a-InGaZnO4 cooled at a rate of 270 × 10¹² K/s, O atom (bonded to 2 In and 2 Ga; 2.64 Å from the defect) at an O vacancy (charge 0; the missing O was bonded to 2 In and 1 Ga; nearest metals In at 1.7 Å, In at 2.1 Å, Ga at 2.4 Å, Ga at 3.1 Å and Ga at 3.4 Å) by LAK on r²SCAN geometries (remark: such values missed their lab check; a learned potential made the glass; the structure isn't a minimum in HSE06) -> ¹⁷O quadrupole coupling C_Q (eQV_zz/h) -2.35 MHz